First-principles data

AuPt2Zn (I-4m2), -3% biaxial strain in the (001) plane by rVV10 => calculated band-gap energy 0.00 eV
ScRhPdCd (F-43m) by DFT (PBEsol) => lowest optical phonon frequency at Γ (imaginary shown as negative) 136.4 cm^-1
MgIrSb (F-43m) by mBEEF => calculated band-gap energy 0.00 eV
VMoSSe3 (P3m1) by DFT-LDA => mean density of states in a window of roughly ±0.2 eV centred on EF 0.318 states/eV per atom, spin polarization ratio near the Fermi energy -20.19 %, highest spin moment of any atom 0.830 Bohr magnetons